| Compound | Space group | Theory | Result |
|---|---|---|---|
| Zn4Cu2Sr3 | C2/m | r²SCAN | ⟨V_Bader⟩(Sr) 21.2 Å3; ⟨V_Bader⟩(Cu) 23.6 Å3; ⟨V_Bader⟩(Zn) 25.6 Å3 |
| PuNaCl6 | Fm-3m | r2SCAN+U | 6d orbital population per Pu atom (occupied states) 2.4; 5f orbital population per Pu atom (occupied states) 4.8; plutonium 5f band centre (filled states only, valence band top at zero) -1.82 eV; 3p orbital population per Cl atom (occupied states) 5.3; chlorine 3p band centre (filled states only, valence band top at zero) -1.19 eV |
| Al3CuRh2 | P4/mmm | r²SCAN | Drude plasma frequency 4.89 eV; RMS Fermi velocity 7.54 ×10⁵ m/s; product of resistivity and mean free path 16.7 ×10⁻¹⁶ Ω m²; ħω_p,min 4.78 eV; ω_p,max 5.12 eV; resistivity scaling figure of merit ρλ for the best axis 13.4 ×10⁻¹⁶ Ω m² |
| Ga4Rh2RuCa | R-3m | r²SCAN | Rh–Ga nearest-neighbor distance 2.50 Å; Ru–Ga nearest-neighbor distance 2.53 Å; Ca–Ga nearest-neighbor distance 3.09 Å |